First-principles data

Crystal & Space group & System & Theory & Remark & Surface energy σ [J/m2] \\
\hline
ScAu2Al & Fm-3m & (110) surface, 11.5 Å film & r2SCAN+D3(BJ) & - & 1.53 \\
hexagonal intermetallic Mg$_3$Y$_3$Au$_2$Cu & No. 189 & (10-10) face, 13.0 Å film & WC & doubtful: it includes the strain energy of another functional's geometry & 1.53 \\
monoclinic Nb$_5$C$_2$ (niobium carbide) & No. 15 & (110) face, 10.0 Å film & r²SCAN & - & 2.80 \\
monoclinic intermetallic PtNi$_2$Cu$_3$ & No. 8 & (010) face, 7.8 Å film & MACE-MPA-0 (machine-learned potential) & - & 1.83 \\
tetragonal intermetallic TiFe$_2$Al$_5$ & No. 139 & (100) face, 7.8 Å film & PBEsol & - & 2.11 \\
trigonal intermetallic RhAuSn$_2$ & No. 164 & (11-20) face, 10.4 Å film & LDA & doubtful: it includes the strain energy of another functional's geometry & 1.23 \\
tetragonal CsLiMgS$_2$ (cesium lithium magnesium sulfide) & No. 119 & (100) face, 4.2 Å film & PET-OMAD-S (machine-learned potential) & - & 0.44 \\
Sr4Mg3Zn2 & C2/m & (110) surface, 8.5 Å film & HSE06 & doubtful: it includes the strain energy of another functional's geometry & 0.63 \\